First-principles data

* K6O (space group P63/m): r2SCAN width of the spectral range with hyperbolic behavior 0.00 eV, chroma C* 14, CIELAB lightness 78, a* 2, b* 14, lowest plasma energy E_p over electric-field directions 2.52 eV
* Be₂GeS₄ (space group I4̄2m), temperature: 300: Boltzmann equation in r²SCAN+rVV10 mean phonon thermal conductivity κ_ph at room temperature calculated using r2SCAN with van der Waals corrections 24.7 W/(m·K), lattice thermal conductivity along the least conductive direction at room temperature (BTE, r2SCAN) 22.23 W/(m·K), max-to-min anisotropy ratio of the phonon thermal conductivity at room temperature from r²SCAN BTE calculations 1.33, ⟨Γ/ω⟩ (phonon BTE, r2SCAN, 300 K) 0.58 %, r2SCAN BTE coherent share of κ_lat at room temperature 0.35 %
* TiSnCl6 (space group R3): r²SCAN+rVV10 bulk modulus 20 GPa
* Cs₄HgCdSn₂ (space group C2/m): r²SCAN+rVV10 calculated E_gap 0.42 eV
* Lu4Zr3O12 (space group P-1): r2SCAN calculated density 8.00 g/cm3, decomposition energy (negative if stable) -18 meV atom⁻¹, cohesive energy 7.43 eV atom⁻¹
* Ti₃V₂O₆ (space group C2/m): r2SCAN largest site-resolved magnetic moment 2.04 μ_B, spontaneous magnetization 0.21 T, magnitude of the spin polarization at the Fermi level 98 %, E(lowest non-FM order) − E(FM) -77 meV per magnetic atom
* Ba₃Sc₂IrO₉ (space group P3̄m1): HSE06 calculated E_g^dir 1.30 eV
* LiAlS2 (space group I-42d): r2SCAN mean atomic volume 19.8 Å^3/atom
* stannite-type CuZn₂GaSe₄: strained cells' levels (r²SCAN, without spin-orbit coupling) deformation potential E_def of the valence band 1.5 eV
* TaNbWMo (space group F4̄3m), spin-orbit: if heavy: Ziman's formula (on r²SCAN's electron-phonon coupling, with PBEsol's spin-orbit correction) temperature coefficient of the phonon-limited resistivity at room temperature (r2SCAN, with any spin-orbit correction) 0.370 % per K
* Li₂PtC₆ (space group R3̄m): HSE06 magnetic moment 0.00 Bohr magnetons per atom
* barium tetraborate (space group Pnma): MPB, on r²SCAN with the gap of HSE06 short-wavelength limit of anomalous group-velocity dispersion in a waveguide 470 nm
* Ag₂Mg₂CdTe₄(101̄1) surface (space group P3̄m1): r²SCAN+rVV10 surface energy σ 0.45 J/m²
* LaNb4O6 (space group P4/mmm): r2SCAN calculated density 7.20 g/cm3, decomposition energy (negative if stable) 81 meV atom⁻¹, cohesive energy 6.89 eV atom⁻¹, DOS(E_F) 0.38 per eV per atom
* Al8Ti8Ta5Nb3O48 (space group P1): r²SCAN with the gap of HSE06, with independent particles extinction coefficient k of the film at 193 nm 1.16, thin-film refractive index (n) at λ = 193 nm 2.26
* Mo₂Ru (space group I4/mmm): r2SCAN E_f 0.22 eV atom⁻¹
* CoNi4Zn2Si8 (space group C2/m): r2SCAN magnetic moment 0.00 Bohr magnetons per atom
* AlZrO₂N (space group P6₃/mmc): HSE06 E_f -2.56 eV atom⁻¹
* Se₂S (space group P2₁/c), temperature: 900, bands: hse06, carriers: electrons, doping: 19: r²SCAN's bands fitted to HSE06's (with spin-orbit coupling) band-gap energy of the bands employed, from HSE06 with spin-orbit coupling (SOC) 2.35 eV
* BePtO3 (space group R-3c), (11-23) surface: r2SCAN surface energy σ 1.69 J/m²
* K₄Ba₃Bi₇O₂₁ (space group P4/mmm): r²SCAN+rVV10 mean atomic volume 15.3 Å^3/atom
* Li₃Cu₃As₂S₈ (space group P4̄): r2SCAN calculated density 3.37 g/cm3, decomposition energy (negative if stable) 23 meV atom⁻¹, cohesive energy 3.47 eV atom⁻¹
* palmierite-type barium phosphate, temperature: 300: HSE06 largest eigenvalue of the HSE06 κ_l tensor at room temperature 1.66 W/(m·K), average lattice thermal conductivity without isotope scattering at room temperature from the Boltzmann transport equation using HSE06 1.44 W/(m·K), 4ph share of the total scattering rate of heat-carrying phonons at room temperature (HSE06 phonon BTE) 22.8 %, phonon MFP at 50% of cumulative κ_L at room temperature from the HSE06 Boltzmann transport equation 5.7 nm, lattice thermal conductivity along the a axis at room temperature from the Boltzmann transport equation with HSE06 1.32 W/(m·K), κ_lat along the b axis at room temperature from the phonon Boltzmann equation in HSE06 1.32 W/(m·K)
* IrAsS(0 1 0) surface (space group Pca2₁): r²SCAN+rVV10 surface energy σ 1.40 J/m²